Computed values

pyrochlore Y$_2$V$_2$O$_7$
functional: PBEsol+U
static ε$_r$: 81

magnesium ruthenium fluoride (MgRuF$_6$) in P$\bar{3}$1c, no. 163
functional: r²SCAN and HSE06
static ε$_r$: 5

PbTaF7 in P21/m
functional: r2SCAN
static ε$_r$: 19

barium vanadium selenide (Ba$_2$VSe$_4$) in P2$_1$/m, no. 11
functional: r²SCAN+U+rVV10 and HSE06
static ε$_r$: 12

rubidium palladium fluoride (RbPd$_2$F$_5$) in Imma, no. 74
functional: r²SCAN and HSE06
static ε$_r$: 6

magnesium indium telluride (Mg$_2$In$_2$Te$_5$) in P$\bar{3}$m1, no. 164
functional: r²SCAN and r²SCAN+rVV10
static ε$_r$: 15

NiGeIrO$_6$ in P$\bar{3}$1c, no. 163
functional: r²SCAN+U and HSE06
static ε$_r$: 19

potassium copper bromide (K$_2$CuBr$_3$) in Pnma, no. 62
functional: r²SCAN and r²SCAN+rVV10
static ε$_r$: 6

potassium samarium iridium oxide (K$_2$Sm$_2$IrO$_7$) in R$\bar{3}$c, no. 167
functional: r²SCAN and HSE06
static ε$_r$: 14

K$_2$AuAsS$_4$ in P2$_1$/m, no. 11
functional: r²SCAN and r²SCAN+rVV10
static ε$_r$: 9

stannite copper zinc silicon selenide
functional: r2SCAN
static ε$_r$: 11

KAuF$_4$ (potassium tetrafluoroaurate) in I4/mcm, no. 140
functional: r2SCAN
static ε$_r$: 4